DFT results

With SCAN+rVV10, we obtain for a Bi_Sn center in monoclinic LaPt3Sn (P2) (1 in 6) (remark: doubtful: it includes the strain energy of another functional's geometry) a substitutional energy of 1.05 eV.
Calculations on tetragonal HfZrGa6 (P4/mmm) with r²SCAN+SOC yield a near-Fermi-level density of states (DOS, window half-width ≈ 0.4 eV) of 0.376 states/eV per atom.
Calculations on tetragonal Co5CuGa4 (P4/mmm) with MACE-MPA-0 (machine-learned potential) yield a Hill shear modulus of 74.27 GPa, an E_Hill of 195.8 GPa, a second-order elastic constant C11 of 232.7 GPa, a second-order elastic constant C12 of 151.8 GPa, a second-order elastic constant C13 of 153.0 GPa and a second-order elastic constant C33 of 232.4 GPa.
With GGA-PBEsol, we obtain for tetragonal Zr8NbMoGa6 (I-42m) a volume of 18.5 A^3/atom.
Calculations on Os2SiGe (P21) with SevenNet-0 (machine-learned potential) yield a formation energy of -0.24 eV atom⁻¹.
With GGA-PBEsol, we obtain for MnPt4Zn3 (Pmmm) a formation energy of -0.50 eV atom⁻¹.
Calculations on tetragonal YScZr6Cu4 (I4mm) with r²SCAN yield a calculated VBM–CBM gap of 0.00 eV.
With r²SCAN+rVV10, we obtain for the (010) surface of orthorhombic Y2Ni2Sn (Immm) (5.6 Å film) a near-Fermi-level density of states (DOS, window half-width ≈ 0.2 eV) of 0.678 states/eV per atom.
With MACE-MPA-0 (machine-learned potential), we obtain for Nb3WMo2 (Cmmm) a Hill shear modulus of 79.87 GPa, an E_Hill of 217.1 GPa, a Poisson's ratio (Voigt–Reuss–Hill average) of 0.359, a polycrystalline P-wave velocity of 5.814 km/s, a polycrystalline transverse sound velocity of 2.728 km/s and an elastic-constant Debye temperature TD of 356.4 K.
Calculations on a (010)-oriented slab of Pd8AgZn2 (about 10 Å thick (on the ordered crystal's own axes)) with r²SCAN yield a vacuum work function of 4.83 eV.
Calculations on tetragonal ZrTiPd (P4/nmm) with EAM (force field) (remark: doubtful: it relaxed to a cell whose proportions differ from the given one's by over 8%) yield a volume of 19.0 A^3/atom.
Calculations on orthorhombic Pb2TiSnO6 (Pmm2) with r²SCAN yield a volume of 13.2 A^3/atom.